Computed values

## CsCuHg2Se3 (Ama2)
HSE results
calculated band gap: 0.0 eV

## orthorhombic Li7N2Br (Amm2, No. 38)
r²SCAN+rVV10 results
volume: 13 Å³ per atom

## YCo (R-3m)
r²SCAN results
net moment: 0.0 μB per atom
experiment: YCo (amorphous): saturation moment per atom = 0.3 μB (film, 4.2 K)

## tetragonal K2CrCl4F (P4/mmm, No. 123)
r²SCAN+U results
density: 2.39 g/cm³

## tetragonal LiNi4FeF12 (I41md, No. 109)
a study of an altermagnet's splitting in HSE06 (with r²SCAN+U's k-mesh correction) results
remark: from a coarse k-mesh
mean altermagnetic splitting in HSE06: 0.029 eV

## monoclinic Li2HgGeSe4 (Pc, No. 7)
r²SCAN results
Bader charge of Se: -0.82 e

## monoclinic InCrCl3 (Cc, No. 9)
r²SCAN+U+rVV10 results
energy of formation: -1.2 eV per atom

## monoclinic Gd6C2O5 (C2/m, No. 12)
GGA-PBE results
energy of formation: -2.3 eV per atom